Calculated properties

formula	functional	result
Pbcn V2C(110) on Fd-3m ZnAl2S4(110)	r2SCAN+rVV10	shortest nearest-neighbor distance across the interface 2.24 angstrom; interface dipole Δ -1.19 eV
R3m NiS(022̄1) on a P4₂/nmc ZrO₂(001) substrate	r2SCAN+rVV10	shortest nearest-neighbor distance across the interface 1.89 angstrom; interface dipole Δ 0.467 eV
I4₁/amd TiO₂(112) on a F4̄3m GaP(100) substrate	r2SCAN+rVV10	shortest nearest-neighbor distance across the interface 1.94 angstrom; interface dipole Δ -0.519 eV
Fm3̄m Pd(111) on a P4₂/mnm MgSb₂O₆(100) substrate, fit 2	r2SCAN+rVV10	shortest nearest-neighbor distance across the interface 2.01 angstrom; interface dipole Δ -1.49 eV
Fm-3m HfC(100) on F-43m ErAuSn(100)	r2SCAN+rVV10	shortest nearest-neighbor distance across the interface 2.10 angstrom; interface dipole Δ 0.267 eV
P21/c MoO2(10-1) on F-43m InAs(110)	r2SCAN+rVV10	shortest nearest-neighbor distance across the interface 1.85 angstrom; interface dipole Δ 0.315 eV
Fddd RuGa₂(010) on a P4₁2₁2 SiO₂(101) substrate	r2SCAN+rVV10	shortest nearest-neighbor distance across the interface 1.88 angstrom; interface dipole Δ -2.57 eV
Ccce AuSn₄(010) on a F4̄3m BP(100) substrate	r2SCAN+rVV10	shortest nearest-neighbor distance across the interface 2.26 angstrom; interface dipole Δ -1.30 eV
P6₃/mmc Nb₂AlC(0001) on a P3̄c1 Mg₄Ta₂O₉(0001) substrate	r2SCAN+rVV10	shortest nearest-neighbor distance across the interface 2.16 angstrom; interface dipole Δ 3.62 eV
P4₂/nmc Nb₄O₅(100) on an I4̄2d CuInSe₂(110) substrate	r2SCAN+rVV10	shortest nearest-neighbor distance across the interface 2.21 angstrom; interface dipole Δ -0.446 eV
I4/mmm Ca₄Sb₂O(001) on a Fd3̄m Si(111) substrate, fit 3	r2SCAN+rVV10	shortest nearest-neighbor distance across the interface 2.73 angstrom
Fm-3m NbN(100) on Pnma Sr2Ge(100)	r2SCAN+rVV10	shortest nearest-neighbor distance across the interface 2.50 angstrom; interface dipole Δ 0.849 eV
P6̄m2 WC(112̄0) on a Pmn2₁ Cu₂MgSiSe₄(010) substrate	r2SCAN+rVV10	shortest nearest-neighbor distance across the interface 1.91 angstrom; interface dipole Δ -0.197 eV
Pm3̄m YZn(111) on a Pnma ScAlO₃(110) substrate, fit 3	r2SCAN+rVV10	shortest nearest-neighbor distance across the interface 2.12 angstrom; interface dipole Δ 0.333 eV
P4/mbm Hf₃Ge₂(100) on a Pmc2₁ InGaN₂(110) [wurtzite (10-10)] substrate	r2SCAN+rVV10	shortest nearest-neighbor distance across the interface 2.01 angstrom; interface dipole Δ -0.637 eV
P6₃22 Ni₃N(0001) on a R3̄m NaHoS₂(0001) substrate	r2SCAN+rVV10	shortest nearest-neighbor distance across the interface 2.50 angstrom; interface dipole Δ 2.29 eV